DFT results

Q: What does DFT (LDA) give for silver(II) hexafluoroantimonate in P-1, #2 (biaxially strained by +1.6% in the (001) plane) (remark: doubtful: the average over energy may be far from the value at the Fermi level itself, and can even change the other way)?
A: The density of states within about 0.4 eV of the Fermi level is 0.256 states/eV per atom.